Calculated properties

| compound | space group | case | theory | remark | result |
|---|---|---|---|---|---|
| amorphous In-Ga oxide (In:Ga = 2:1) | - | O atom (bonded to 3 In; 3.72 Å from the defect) at interstitial H (charge -1; as H on metal; nearest metals Ga at 1.5 Å, In at 2.5 Å, Ga at 2.6 Å, Ga at 3.1 Å and In at 3.4 Å) | HSE06 on r2SCAN geometries | such values missed their lab check; a learned potential made the glass; usually not the lowest form at this charge; includes a lasting rearrangement of the glass | C_Q(¹⁷O) 5.42 MHz |
| MgZn3Se4 | P-43m, cubic | vanadium substitutional on zinc, ordered alloy | hybrid DFT (HSE06) | this method missed its lab check | max. stable charge state q 1 e; lowest stable charge state 0.00 e |
| body-centered cubic Ta | - | diffusion of tantalum-site titanium via tantalum vacancies, path: the lowest for long-range travel | DFT (r2SCAN) | a rival form or path lies close; the same calculation in PBEsol missed its lab check | ΔVm (> 0 if the migration barrier rises under compression) -0.3 Å3; lowest slope of migration energy vs. tensile biaxial strain in the (110) plane among hop orientations -30 meV/%; highest slope of migration energy vs. tensile biaxial strain in the (110) plane among hop orientations 39 meV/%; lower limit over orientations of the slope of hopping barrier versus tensile strain, uniaxial loading along [100] 1 meV/%; max. dE_m/dε over orientations (uniaxial stress ∥ [100], tensile ε > 0) 1 meV/% |
| amorphous In-Ga-Zn oxide (In:Ga:Zn = 1:1:4) | - | O atom (bonded to 4 Zn at 1.92 to 1.99 Å), defect-free, quenched sample 6 | HSE06 on r2SCAN geometries | such values missed their lab check; a learned potential made the glass | C_Q(¹⁷O) 1.77 MHz |
| NbB2 | P6/mmm | Li migration by the interstitial mechanism | PBEsol on r2SCAN geometries | not checked against measurements | Em in the (001) plane 0.23 eV; migration barrier in all three dimensions 1.31 eV; solution energy at the highest saddle point, relative to bulk Li 6.60 eV; ΔE (true interstitial − most stable form, on a host atom's site) 0.00 eV; Em for the direct interstitial mechanism, solute never residing on a host site 0.24 eV |
| amorphous ternary oxide containing indium and zinc in a mole ratio of 1 to 5 | - | Zn atom (bonded to 4 O; 3.82 Å from the defect) at an O vacancy (charge 0; the missing O was bonded to 4 Zn; nearest metals Zn at 1.6 Å, Zn at 1.8 Å, Zn at 1.8 Å, Zn at 2.2 Å and Zn at 2.7 Å) | DFT (r2SCAN) | such values missed their lab check; a learned potential made the glass; it may ionize in a larger cell; the sign means little, as η is near 1 | QCC C_Q for Zn-67 -22.8 MHz; η (EFG) 0.91 |
| HfSiO4/Si(001) | - | Si dangling bond (backed by two Si and one O) (charge 0; spin moment 1 μB; 0.7 Å into the Si from the interface; nearest its centre are Si at 0.0 Å, O at 1.7 Å and Si at 2.3 Å) in a stack | PBEsol on HSE06 geometries | atoms' shifts narrowly missed their lab check; one small model of the interface | defect-induced Si 2p BE shift in the initial-state approximation (one atom, 4.0 Å from the defect center) -0.02 eV; defect-induced initial-state O 1s binding-energy shift averaged over 2 atoms 4.1 Å from the defect center -0.01 eV |
| alpha-Al2O3 | R-3c | Hf on Al's site next to N on O's site, charge +1, spin 1/2, about C1 symmetry, nucleus: N with 3 Al at 1.91 to 2.06 Å and 1 Hf at 2.16 Å, part of the defect and with the most spin | r2SCAN on HSE06 geometries | - | ¹⁴N NQCC 5.82 MHz; local spin population from Voronoi analysis 0.794 electrons |
| outward diffusion of O at the Ru(10-11) surface | - | 1.5 O atoms/nm², from its most stable site 2.15 to 4.3 Å deep to that up to 2.15 Å deep | BEEF-vdW on rescaled rev-vdW-DF2 geometries | the same calculation in rev-vdW-DF2 missed its lab check | overall activation energy (no ZPE) 1.23 eV |
| TiSi | Pnma, orthorhombic | Ar bound to the Si vacancy | PBEsol on rescaled r2SCAN geometries | not checked against measurements; the small cell strains the interstitial, raising its energy | log10 of the vacancy-to-host-atom ratio at which half of the argon is trapped at 100 °C -78.7; log10 of the vacancy-to-host-atom ratio at which half of the argon is trapped at 400 °C -43.9; log10 of the vacancy-to-host-atom ratio at which half of the argon is trapped at 800 °C -27.8 |
| amorphous ternary oxide containing gallium and zinc in a mole ratio of 2 to 1 | - | O atom (bonded to 2 Ga and 1 Zn; to 2 Ga without the defect; 3.13 Å from the defect) at interstitial H (charge -1; as H on metal; nearest metals Zn at 1.7 Å, Ga at 1.7 Å, Ga at 3.2 Å, Ga at 3.3 Å and Ga at 3.4 Å) | LAK on r2SCAN geometries | such values missed their lab check; a learned potential made the glass; usually not the lowest form at this charge; includes a lasting rearrangement of the glass | C_Q(¹⁷O) 4.97 MHz |
| 3C-SiC | - | hydrogen interstitial neighboring a phosphorus substitutional on silicon, 3C polytype, charge +1, spin 1/2, about C3v symmetry, nucleus: C with 4 Si at 1.86 to 1.89 Å, 4.37 Å from the atom with the most spin, mean of 3 alike | r2SCAN on HSE06 geometries | this charge is never the stable one; in a test radical the isotropic part was over 25% off the all-electron value | isotropic ¹³C hyperfine coupling constant 23.9 MHz; dipolar ¹³C hyperfine coupling constant T (A∥ = a_iso + 2T) 1.65 MHz |